Computed values

- HfZrSnSe6, sheet, +4.5% biaxial strain in its plane: MACE-MPA-0 (machine-learned potential) strain energy per atom 34.40 meV/atom, average in-plane stress σ2D (+ tensile, − compressive) 2.543 N/m
- Ti₃MoS₈ in P6̄m2, +2.4% uniaxial strain along [11-20]: PBE+D3(BJ) strain energy per atom 4.439 meV/atom, uniaxial stress (+ tensile, − compressive) 3.352 GPa
- Zn₂HfSnO₆ in R3, -2.4% biaxial strain in the (11-20) plane: PBEsol strain energy per atom 12.58 meV/atom, average of the two in-plane principal stresses (tension taken as positive) -7.377 GPa
- MgCdCu4Si2Se8 in Pm, +2% biaxial strain in the (001) plane, other dimensions held: CHGNet 0.3.0 (machine-learned potential) strain energy per atom 6.437 meV/atom, average of the two in-plane principal stresses (tension taken as positive) 2.145 GPa
- rock-salt TiN in Fm-3m, +0.8% uniaxial strain along [001]: GFN1-xTB (tight binding) strain energy per atom 0.581 meV/atom, uniaxial stress (+ tensile, − compressive) 2.079 GPa
- Sc8InGaAl2N12 in P-1, -4.5% biaxial strain in the (001) plane: r2SCAN strain energy per atom 79.02 meV/atom, average of the two in-plane principal stresses (tension taken as positive) -28.00 GPa
- Ge2Sc2Te5 in P-3m1, +1.5% uniaxial strain along [0001]: rev-vdW-DF2 strain energy per atom 0.793 meV/atom, uniaxial stress (+ tensile, − compressive) 0.617 GPa
- GeSiN₂ in R3m, +2% biaxial strain in the (0001) plane, other dimensions held: LDA strain energy per atom 13.77 meV/atom, average of the two in-plane principal stresses (tension taken as positive) 8.159 GPa
- yttrium tantalate in P2₁, +1.6% biaxial strain in the (001) plane: PET-OMat-S+D3(BJ) (machine-learned potential) strain energy per atom 6.609 meV/atom, average of the two in-plane principal stresses (tension taken as positive) 5.447 GPa
- Cd₅S₃Se₂ in R3m, +1% biaxial strain in the (0001) plane: Stillinger-Weber (force field) strain energy per atom 2.034 meV/atom, average of the two in-plane principal stresses (tension taken as positive) 1.239 GPa
- GaAlAsSb in R3m, -2% biaxial strain in the (0001) plane: PBE strain energy per atom 8.278 meV/atom, average of the two in-plane principal stresses (tension taken as positive) -2.474 GPa
- CdZnTe₂ in P3m1, -3% uniaxial strain along [11-20]: bond-order (force field) strain energy per atom 3.185 meV/atom, uniaxial stress (+ tensile, − compressive) -1.192 GPa
- Cu2ZnSnSe4 in I-42m, -3% uniaxial strain along [001]: LDA strain energy per atom 2.957 meV/atom, uniaxial stress (+ tensile, − compressive) -1.365 GPa
- ScNbSe₄ in P6̄m2, +2.4% biaxial strain in the (0001) plane, other dimensions held: PBE+D3(BJ) (remark: doubtful) strain energy per atom 10.36 meV/atom
- double perovskite Ca₂TiSiO₆, +1.5% biaxial strain in the (001) plane: rigid-ion Morse (force field) strain energy per atom 3.511 meV/atom, average of the two in-plane principal stresses (tension taken as positive) 3.489 GPa
- clausthalite (lead(II) selenide), +1% biaxial strain in the (001) plane: r2SCAN strain energy per atom 2.294 meV/atom, average of the two in-plane principal stresses (tension taken as positive) 1.305 GPa